Computed values

ωB97M-V//ωB97X-D3(BJ) predicts that the reaction CHFBrI(g) → CHBrI(g) + F(g) (remark: not checked against measurements) has a bond dissociation energy at 0 K of 4.56 eV.
ωB97M-V//ωB97X-D3(BJ) gives the gas-phase dissociation Fe(dmbd) → Fe + dmbd (dmbd: 2,3-dimethylbutadiene) (remark: not checked against measurements) a bond dissociation energy at 0 K of 0.66 eV.
CCSD(T)//ωB97X-D3(BJ) gives the reaction PO(OH)2(g) → P(OH)2(g) + O(g) (remark: not checked against measurements) a bond dissociation energy at 0 K of 5.39 eV.
PBE0-D3(BJ)//ωB97X-D3(BJ) gives the SiF3 + OAc dissociation channel of the isolated SiF3(OAc) molecule (remark: not checked against measurements) a bond dissociation energy at 0 K of 5.07 eV.